Simulation summary

the CH3* → CH2* + H* step on the Ni-terminated δ-Ni2Si(100) slab (axes b < a < c) was studied in optB88-vdW//rev-vdW-DF2 (remark: not checked against measurements), where its reaction energy at infinite separation of the adsorbed species equals 0.49 eV. Within rev-vdW-DF2, the reaction RuCl4* + B* → RuCl3* + BCl* on the Ru(0001) surface (remark: this method puts whole depositions too far uphill) is found to have a reaction energy at infinite separation of the adsorbed species of 0.29 eV. the reaction SiCl2I* → SiClI* + Cl* on Si-terminated C54-TiSi2(111) was studied in rev-vdW-DF2 (remark: not checked against measurements), where its reaction energy at infinite separation of the adsorbed species equals 0.09 eV. Within ωB97M-V//r2SCAN+rVV10, the reaction O-SiH(NMe2)2* + H2O → O-SiH(NMe2)(OH)* + HNMe2 (co-reactant's ligand exchange; following O-H* + SiH(NMe2)3 → O-SiH(NMe2)2* + HNMe2; the grafted Si is bonded to one O of the surface) on alpha-cristobalite SiO2 (101) surface, single silanol coverage 4.9 /nm² (1.63 nm² supercell) (remark: not checked against measurements; other bonds change too; the by-product is still bonded) is found to have a reaction energy excluding product desorption (separated reactants to adsorbed products) of -0.35 eV and a desorption energy of the gaseous product of -0.05 eV. Within r2SCAN+rVV10//rev-vdW-DF2, CCN(a) → CN(a) + C(a) on RuSi(110) (CsCl prototype, Ru/Si termination) (remark: not checked against measurements) is found to have a reaction energy at infinite separation of the adsorbed species of 0.14 eV. The reaction [C5H4N]* + Mo(NtBu)2(NMe2)2 → NMe2* + [C5H4N]Mo(NtBu)2(NMe2)* (Mo(NtBu)2(NMe2)2 = bis(tert-butylimido)bis(dimethylamido)molybdenum) at a full inhibitor layer of pyridine (bound by pyridine → C5H4N* + ½ H2; 4.6 per nm²), less one molecule per cell, on bare Mo(110) (1.54 nm² cell) was studied in rev-vdW-DF2//r2SCAN+rVV10 (remark: not checked against measurements), where its reaction energy from the separated reactants to the adsorbed products equals 1.29 eV. Within RPBE//rev-vdW-DF2, the reaction Ti(NH2)Br4* → Ti(HBr)(NH)Br3* on N/Ti-terminated TiN(100) (remark: this method puts whole depositions too far uphill) is found to have a reaction energy at infinite separation of the adsorbed species of 1.13 eV. Within optB88-vdW//rev-vdW-DF2, the reaction cyclo[C(CH2CH3)(Si)CHCHCHCH]* → (EtCp)* + Si* on Si-terminated CoSi2(111) (remark: not checked against measurements) is found to have a reaction energy at infinite separation of the adsorbed species of 0.13 eV. Within r2SCAN+rVV10//rev-vdW-DF2, CH2* → CH* + H* on the Si-terminated Mo3Si(110) surface (remark: not checked against measurements) is found to have a reaction energy at infinite separation of the adsorbed species of 0.35 eV. Within rev-vdW-DF2, the reaction Ni(tmeda)Cl2* + Al(CH3)2* → Ni(tmeda)Cl* + Al(CH3)2Cl* on Al/Ni-terminated NiAl(110) (tmeda: tetramethylethylenediamine) (remark: this method puts whole depositions too far uphill) is found to have a reaction energy at infinite separation of the adsorbed species of -1.15 eV. Within RPBE//rev-vdW-DF2, c-C5H5(a) + O(a) → c-[CCHCHCHCH](a) + OH(a) on Ir(211) (remark: not checked against measurements) is found to have a reaction energy at infinite separation of the adsorbed species of 0.79 eV. Within rev-vdW-DF2//r2SCAN+rVV10, the etch step (*Si)2SiF2 + HF(g) + HF(g) → (*Si)SiF3 + *SiH + HF(g) (HF breaking the Si-Si back bond, with a second HF as the proton's relay; once the site has reacted with 1 HF) on Si(100)-(2×1):H with one H on each dimer atom (1.18 nm² supercell) (remark: not checked against measurements; other bonds change too) is found to have an overall reaction energy, separated reactants to separated products of -1.11 eV, an E(adsorbed products) − E(separated reactants) of -1.31 eV and a product desorption energy of 0.21 eV. CH2CH* → CH2C* + H* on the Al-terminated Al3Ta(110) surface was studied in rev-vdW-DF2 (remark: not checked against measurements), where its reaction energy at infinite separation of the adsorbed species equals 0.37 eV. Within RPBE//r2SCAN+rVV10, the reaction SiH3CH3(g) → SiH2CH3* + H* (dissociative adsorption; SiH2CH3 goes to the Ge atom and H to the Si atom) at neighbouring atoms of two dimers in one row (bare Si and bare Ge) on clean Si(001)-2×1 (2.36 nm² cell) (remark: not checked against measurements; a state with two lone dangling bonds may have a lower, spin-polarized form) is found to have an E(product) − E(separated reactants) of -0.93 eV. The reaction [C4H9O3P]H* + Mo(NtBu)2(NMe2)2 → [C4H9O3P]Mo(NtBu)2(NMe2)* + HNMe2 (Mo(NtBu)2(NMe2)2 = bis(tert-butylimido)bis(dimethylamido)molybdenum) at a full inhibitor layer of butylphosphonic acid (bound by BuPO3H2 + OH* → PC4H10O3* + H2O; 5.4 per nm²), less one molecule per cell, on amorphous Al2O3 with 7.2 OH per nm² (1.11 nm² cell) was studied in r2SCAN+rVV10 (remark: not checked against measurements; a chelated product may be lower; one patch of a glass that a learned potential made; the reference layer relaxed to a lower form; the slab has a lower form), where its reaction energy from the separated reactants to the adsorbed products equals -1.57 eV and its overall reaction energy, separated reactants to separated products equals -1.22 eV. the formation of dmap* and SiH2* from SiH2OCH(CH2N(CH3)2)(CH3)* on the (111) surface of nickel (dmap: 1-dimethylamino-2-propoxide) was studied in r2SCAN+rVV10//rev-vdW-DF2 (remark: not checked against measurements), where its reaction energy at infinite separation of the adsorbed species equals -0.08 eV.